Calculated properties

We ran PW91 on a neutral nitrogen vacancy (next to 3 Ge) in ordered Ge1.5Si1.5N4 [P-6, hexagonal] (28-atom cell) and found that its total spin magnetic moment of the cell is 0.999 Bohr magnetons and its largest local spin magnetic moment μ_spin is 0.123 Bohr magnetons.
When the LiBeAs (100) surface [P4/nmm, tetragonal] (11.2 Å film) is calculated with SCAN, the conduction band minimum below the vacuum level is 2.8 eV.
When the RuAs4 (010) surface [P21/c, monoclinic] (10.2 Å film) is calculated with HSE06 (remark: doubtful: the step to a band edge, which was taken from another method's bands, may not hold here), the conduction band minimum below the vacuum level is 4.5 eV.
We ran rev-vdW-DF2 on Ge2Sb4S3Te5 [Pm, monoclinic] and found that its volume is 28 Å³/atom.
We ran r2SCAN on a neutral Zn interstitial in Zn6SSe5 [P3m1] (48-atom cell) and found that its theoretical energy of the lowest unoccupied state relative to the highest occupied state is 0.067 eV.
When NbSnS2Se2 [P2/m] is calculated with r2SCAN+rVV10, the electronic density of states near the Fermi level (within about 0.4 eV) is 0.347 states/eV per atom.
We ran LDA on the Zr3C2 (0001) surface [R-3c, rhombohedral] (5.4 Å film) (remark: doubtful: it includes the strain energy of another functional's geometry) and found that its surface energy σ is 2.5 J m-2.
When Co4Ni2PtCu5 [Pmm2, orthorhombic] is calculated with PET-OMat-S (machine-learned potential), the incompressibility is 177 GPa.
We ran PW91 on Na2AgIn3S6 [C2/m, monoclinic] (remark: doubtful: it includes the strain energy of another functional's geometry) and found that its mixing enthalpy with respect to R-3m NaInS2 and R-3m AgInS2 is -4.223 meV per atom.
When a substitutional gold impurity at the silver site in Ti2Ag [I4/mmm, tetragonal] (1 in 9) is calculated with r2SCAN, the electronic density of states near the Fermi level (within about 0.4 eV) is 0.670 states/eV per atom.
When a substitutional arsenic impurity at the silicon site in naquite (FeSi) (1 in 16) is calculated with r2SCAN (remark: doubtful: the cells may be in different spin or electronic states, so their differences needn't come from the stated change), the lattice parameter along the a axis is 4.451 Å, the mean dopant–neighbour distance over the 13 closest atoms is 2.601 Å and the relative variation of the volume per atom is 3.182 %.
We ran PBEsol on SnSi4C3Ge2 [R3m, rhombohedral] and found that its electronic density of states near the Fermi level (within about 0.2 eV) is 0.133 states/eV per atom.
We ran r2SCAN on the (11-20) surface of In2GaP2Sb [P3m1] (8.5 Å film) and found that its conduction band minimum below the vacuum level is 3.9 eV.
We ran PBE+D3 on a neutral selenium vacancy (site 2 of 4) in ordered In0.25Ga0.75Se [P3m1, trigonal] (32-atom cell, from the pure elements) (remark: doubtful: it includes the strain energy of another functional's geometry) and found that its formation energy E_f is 3.0 eV.
We ran r2SCAN+rVV10 on a substitutional arsenic impurity at the indium site (site 2 of 2) in AuSn2In2 [C222, orthorhombic] (25% As) and found that its electronic density of states near the Fermi level (within about 0.4 eV) is 0.388 states/eV per atom.
We ran PBE on InGa2Sb3 [Cm, monoclinic] (remark: doubtful: it relaxed to a cell whose proportions differ from the given one's by over 8%; without LO-TO splitting) and found that its highest optical phonon frequency at Γ is 203 cm^-1.
We ran PBE on the Ge2Si (100) surface [I-4m2, tetragonal] (8.0 Å film, hydrogen-capped) and found that its surface energy γ relative to the bulk crystal and gas-phase H2 is 0.272 J m-2.
We ran PBE on the PdTeSe (001) surface [C2/m, monoclinic] (17.3 Å film) and found that its average nearest-neighbor distance ⟨dNN⟩ is 2.576 Å, its slab thickness between the outermost nuclei is 14.44 Å and its min. internuclear distance is 2.508 Å.
When the zinc blende GaN (110) surface (8.0 Å film) is calculated with HSE06@PBE, the theoretical electronic band gap is 2.6 eV. In experiments on bulk GaN (zincblende, F-43m), the band gap is 3.3 eV (low temperature).
We ran PBEsol on InGaS3 [R3c] and found that its directionally averaged hole effective mass (harmonic mean) is 0.611 m_e, its GH is 23.47 GPa, its Young's modulus (Voigt–Reuss–Hill average) is 64.28 GPa, its C11 is 134.6 GPa, its C12 is 79.85 GPa and its C13 is 48.70 GPa.
When SiC [Cm, monoclinic] is calculated with PBE, the lattice parameter along the a axis is 10.58 Å, the unit cell dimension b is 3.013 Å and the cell parameter along the c axis is 7.821 Å.
We ran PBEsol on the B1 MnO (001) surface (8.7 Å film) (remark: not the ground state) and found that its workfunction is 3.2 eV.
We ran PBE on a substitutional zinc impurity at the aluminum site in ScAlAs2 [R-3m, rhombohedral] (1 in 7) and found that its electronic density of states near the Fermi level (within about 0.4 eV) is 0.224 states/eV per atom.
We ran PBE+D3(BJ) on ordered W0.5Mo0.5Se2 [P-6m2, hexagonal] and found that its lattice parameter along the a axis is 3.280 Å and its cell parameter along the c axis is 12.77 Å.
When the orthorhombic RuB2 (100) surface (5.7 Å film) is calculated with PBEsol, the surface energy σ is 2.9 J m-2.
We ran HSE06 on a nanosheet of NbOBrI [C2, monoclinic] (2 layers) and found that its conduction band minimum below the vacuum level is 4.2 eV.
We ran r2SCAN+rVV10 on a substitutional silver impurity at the nickel site (next to 1 Ge, 6 Ni and 6 Si) in ordered NiGe0.25Si0.75 [R3, rhombohedral] (1 in 16) and found that its electronic density of states near the Fermi level (within about 0.4 eV) is 0.406 states/eV per atom.
We ran RPBE on the SiC2 (11-20) surface [P-3m1, trigonal] (5.8 Å film) (remark: doubtful: it includes the strain energy of another functional's geometry) and found that its surface energy σ is 1.1 J m-2.
When the antifluorite Li2Se (111) surface (6.9 Å film) is calculated with HSE06, the conduction band minimum below the vacuum level is 1.3 eV.
We ran PBE+D3(BJ) on a nanosheet of 1T-HfSe2 [P-3m1, trigonal] (3 layers) and found that its effective mass of electrons is 0.33 m_e.
When a nanosheet of ZrPI is calculated with r2SCAN+rVV10 (remark: doubtful), the valence band maximum below the vacuum level is 6.8 eV.
We ran PBEsol on a nanosheet of MgCl2 and found that its lattice parameter along the a axis is 3.613 Å, its average nearest-neighbor distance ⟨dNN⟩ is 2.497 Å, its thickness excluding van der Waals radii is 2.744 Å and its average distance from Cl to its 3 nearest neighbors is 2.497 Å.